DFT results

When AlVO4 in C2/m is calculated with PBEsol, the computed smallest direct gap is 2.670 eV.
We ran LDA on Ti4BN3 in Pm-3m and found that its Poisson's ratio (Hill average) is 0.222, its longitudinal speed of sound in a polycrystal is 10.15 km/s, its transverse speed of sound in a polycrystal is 6.068 km/s and its elastic Debye temperature is 945.1 K.
When Ca4Pd in Pm-3m is calculated with HISS, the density of states within about 0.2 eV of the Fermi level is 0.604 states/eV per atom, the shear modulus (Hill average) is 14.92 GPa, the Young's modulus (Hill average) is 37.16 GPa, the elastic constant C11 is 47.17 GPa, the elastic constant C12 is 12.94 GPa and the elastic constant C44 is 13.61 GPa.
When MgZn2Al3 in Cmmm is calculated with r²SCAN, the lowest optical phonon at the zone centre (negative if imaginary) is 93.82 cm⁻¹.
We ran GAM on La2CuAuZn4Ge2 in Amm2 and found that its volume is 20.6 Å³ per atom.
When LaAuOS in Cmme is calculated with LDA, the bulk modulus is 94 GPa.
We ran PBEsol on La4IrIn3 in Pmm2 and found that its density of states within about 0.2 eV of the Fermi level is 1.005 states/eV per atom.
We ran HISS on BeZnGe2As4 in I-4 and found that its bulk modulus is 79 GPa.
When Ga4N3As in Pmm2 is calculated with rMS-RPBEl (remark: doubtful: it includes the strain energy of another functional's geometry), the formation energy is -0.12 eV per atom.
We ran HSE06 on Cd3HgSSeTe2 in Amm2 and found that its formation energy is -0.53 eV per atom.
We ran PET-OMat-S (machine-learned potential) on Ga3Al2As5 in I-4m2 and found that its volume is 23.7 Å³ per atom.
When ferroelectric LiNbO3 (at 6 GPa) is calculated with r²SCAN, the mean lattice thermal conductivity at 300 K is 6.989 W/(m K), the lattice thermal conductivity across the c axis at 300 K is 6.406 W/(m K), the lattice thermal conductivity along the c axis at 300 K is 8.156 W/(m K) and the mean lattice thermal conductivity at 300 K with a single isotope of each element is 7.010 W/(m K). As measured, LiNbO3 (R3c) at ambient pressure has a thermal conductivity of 4.6 W/(m K), a thermal conductivity of 4.5 W/(m K) (single crystal, in the basal plane, 300 K) and a thermal conductivity of 4.4 W/(m K) (single crystal, along c, 300 K).